DFT results

Zr2WAu intermetallic (space group P4/mmm, #123) by r2SCAN => elastic-constant Debye temperature T_D 241.2 K